Computed values

- (110) surface of molybdenum with a 2×1 superstructure of oxygen in threefold hollows at half-monolayer coverage, surface O atom (bonded to 3 Mo, and to Hf of the adsorbate; 0.2 Å above the adsorbate-free surface's top heavy atom; one of 2 alike) beside intact adsorbed HfI4, 0.89 nm⁻² coverage: r2SCAN+rVV10 length of the shortest oxygen–molybdenum bond 2.04 Å, longest O–Mo bond length 2.24 Å, O–Hf(ads) bond length 2.01 Å